Simulation summary

Within HSE06 on r²SCAN geometries, an O atom (bonded to 2 In, 1 Ga and 1 Zn at 1.97 to 2.24 Å) in a-InGaZnO₄ cooled at a rate of 3 × 10¹² K/s (melt-quench model no. 8, without defects) (remark: such values missed their lab check; a learned potential made the glass; the sign means little, as η is near 1) is found to have an oxygen-17 quadrupolar coupling C_Q of -2.01 MHz.